Calculated properties

| formula | space group | system | method | remark | formation energy [eV] |
|---|---|---|---|---|---|
| trigonal Al2 Ga6 N7 P1 | P3m1 | neutral P on the N site (PN) (site 5 of 7), 48-atom supercell, elemental reference states | HSE06 hybrid DFT | doubtful: it includes the strain energy of another functional's geometry | 2.07 |
| orthorhombic Al3 Ga4 P7 | Imm2 | neutral Al monovacancy (VAl) (site 2 of 2), 28-atom supercell, elemental reference states | r2SCAN+D3(BJ)-ATM | - | 5.35 |
| tetragonal Pd1 Rh8 | I4/mmm | neutral Pd on the Rh site (PdRh) (next to 2 Pd and 10 Rh), in the rhodium-rich limit, using a cell of 27 atoms | DFT (PBEsol) | - | -0.05 |
| rhombohedral Ag5 Pt3 | R-3m | neutral Pt monovacancy (VPt), in the platinum-rich limit, using a cell of 32 atoms | PET-MAD-S 1.6 (machine-learned potential) | - | 1.36 |
| tetragonal As4 Ca2 Cu3 Ni1 | P-4m2 | neutral As monovacancy (VAs) (site 3 of 3), 30-atom supercell, elemental reference states | rMS-RPBEl | doubtful: it includes the strain energy of another functional's geometry | 2.99 |
| rhombohedral Cl6 Na2 Pb1 Sr1 | R3 | neutral H in an interstitial position (H$_{\mathrm{i}}$), 40-atom supercell, elemental reference states | MACE-MPA-0+D3(BJ) (machine-learned potential) | - | 1.33 |
| tetragonal Ca2 Pt3 Ru1 Si4 | P-4m2 | neutral Pt on the Si site (PtSi) (site 2 of 3), 30-atom supercell, elemental reference states | DFT (PBEsol) | - | 1.01 |
| Ta3Pd2 | I4/mmm | neutral Ta vacancy (next to 5 Pd and 9 Ta), 25-atom cell, Pd-rich | r2SCAN meta-GGA | - | 2.58 |
| monoclinic F2 I2 O6 Sn1 | P2$_1$ | neutral F monovacancy (VF) (site 2 of 2), 44-atom supercell, elemental reference states | SevenNet-0+D3(BJ) (machine-learned potential) | - | 2.94 |
| Ti8AlC4 | C2/m | neutral Al-on-C antisite, 26-atom cell, from the pure elements | DFT (PBEsol) | doubtful: it relaxed to a cell whose proportions differ from the given one's by over 8% | 5.30 |
| V2MoCr | P4/mmm | neutral V vacancy, 32-atom cell, from the pure elements | PET-OMat-S (machine-learned potential) | - | 3.57 |
| SnGe6STe6 | Cm | neutral Te-on-Ge antisite (site 5 of 6), 42-atom cell, from the pure elements | DFT (PBEsol) | - | 1.21 |
| Y2Ni4CuP3 | P-4m2 | neutral Cu-on-Ni antisite (site 3 of 3), 40-atom cell, from the pure elements | DFT (PBEsol) | - | 0.76 |
| cubic Cl3 In1 Mg1 | Pm-3m | neutral Cl on the In site (ClIn), 40-atom supercell, elemental reference states | r2SCAN meta-GGA | doubtful: the cell's symmetry or starting geometry may have kept it from a lower structure | 3.54 |
| K3TcC4N4O2 | P-1 | neutral K vacancy (6-fold site), 28-atom cell, from the pure elements | r2SCAN meta-GGA | - | 5.51 |
| rhombohedral P3 Rb1 Zn4 | R-3m | neutral O in an interstitial position (O$_{\mathrm{i}}$), 32-atom supercell, elemental reference states | GAM | doubtful: it includes the strain energy of another functional's geometry | -1.65 |
| orthorhombic Mo11 W1 | Immm | neutral Mo monovacancy (VMo) (site 3 of 5), in the molybdenum-rich limit, using a cell of 24 atoms | mBEEF | doubtful: it includes the strain energy of another functional's geometry | 3.46 |
| BaCaSn2O6 | Pmn21 | neutral O vacancy (site 2 of 4), 40-atom cell, from the pure elements | MACE-MPA-0+D3(BJ) (machine-learned potential) | - | 4.44 |
| rhombohedral Au6 Sr2 Zn3 | R-3c | neutral O in an interstitial position (O$_{\mathrm{i}}$), 44-atom supercell, elemental reference states | HSE06 hybrid DFT | doubtful: it includes the strain energy of another functional's geometry | -1.21 |
| Sr2NiGe2 | C2/m | neutral Ni vacancy, 30-atom cell, from the pure elements | DFT (PBEsol) | - | 1.22 |
| triclinic Mo2 Te8 Ti1 W1 | P1 | neutral Ti on the Mo site (TiMo) (site 1 of 2), 24-atom supercell, elemental reference states | rev-vdW-DF2 | doubtful: it includes the strain energy of another functional's geometry | -0.93 |
| Cd3ZnTe4 | Pmc21 | neutral Cu interstitial, 32-atom cell, from the pure elements | r2SCAN meta-GGA | doubtful | 2.01 |
| orthorhombic Al1 Ga5 N6 | Pmm2 | neutral O in an interstitial position (O$_{\mathrm{i}}$), 48-atom supercell, elemental reference states | optB88-vdW | doubtful: it includes the strain energy of another functional's geometry | 1.77 |
| Sc4Pd2CuIn | R-3m | neutral Sc-on-Cu antisite, 32-atom cell, from the pure elements | r2SCAN+SOC | - | 1.61 |
| NbCrNi14 | P4/mmm | neutral Nb-on-Ni antisite (site 5 of 5), 32-atom cell, from the pure elements | SevenNet-l3i5 (machine-learned potential) | - | -0.18 |
| monoclinic Pd2 Pt4 V1 | C2/m | neutral vanadium on the Pd site, 28-atom supercell, elemental reference states | MACE-MPA-0 (machine-learned potential) | - | -1.06 |
| Zn3Al2Sn3N8 | P-4 | neutral Al interstitial, 32-atom cell, from the pure elements | DFT (PBEsol) | - | 3.03 |
| monoclinic Mn12 Ti1 | C2/m | neutral Mn monovacancy (VMn) (12-fold site), in the titanium-rich limit, using a cell of 26 atoms | HSE06 hybrid DFT | doubtful: it includes the strain energy of another functional's geometry | 1.90 |
| Sc4AuSeS2 | P2/m | neutral Sc vacancy (next to 1 Au, 3 S and 2 Se), 32-atom cell, from the pure elements | r2SCAN+SOC | - | 1.62 |
| orthorhombic Al1 La2 Pt4 Si3 | C222 | neutral native Si interstitial (Si$_{\mathrm{i}}$), 30-atom supercell, elemental reference states | r2SCAN meta-GGA | - | 1.78 |
| hexagonal Cu1 Si1 Y1 | P-6m2 | neutral Si monovacancy (VSi), 36-atom supercell, elemental reference states | r2SCAN+SOC | doubtful: it includes the strain energy of another functional's geometry | 2.66 |
| rhombohedral Mg1 Sn2 | R32 | neutral Sn on the Mg site (SnMg), in the tin-rich limit, using a cell of 24 atoms | DFT-LDA | doubtful: it includes the strain energy of another functional's geometry | 0.23 |